Formula  Symmetry  System  measured  Functional  Remark  Electron affinity (EA) [eV]
neighborite (sodium magnesium trifluoride)  -  (001) surface, 10.7 Å film  -  HSE06@PBE  -  1.69
BiSbTe₃  #160  isolated sheet, 3 layers  -  optB86b-vdW  doubtful  4.51
thallium(I) metavanadate  #57  (010) surface, 11.0 Å film  -  PBEsol  -  4.15
MgZn₂S₂Se  #156  (11-20) surface, 3.9 Å film  -  PBEsol+D3(BJ)  -  3.17
ZnPS3  C2/m  sheet, 1 layer  -  PBEsol+D3(BJ)  -  3.85
GaAl₂PAs₂  #156  (11-20) surface, 7.9 Å film  -  HSE06@PBE  -  3.96
ordered In₀.₂₅Ga₀.₂₅Al₀.₅Sb  #8  (010) surface, 11.0 Å film  -  HSE06  -  3.98
diantimony trisulfide  #62  isolated sheet, 2 layers  -  r²SCAN+D4  -  4.07
BaSeS  Cc  (010) surface, 7.4 Å film  -  PBE+D3  -  2.71
K2Na3Cl5  I4/mmm  (100) surface, 4.2 Å film  -  r²SCAN0+D4  -  0.84
ordered Sn₀.₅Ge₀.₅HfO₃  -  isolated sheet  -  r2SCAN  doubtful  2.66
stishovite (SiO2)  P42/mnm  (001) surface, 5.4 Å film  SiO2 (amorphous): electron affinity = 0.9 eV (298 K)  PW91  -  3.77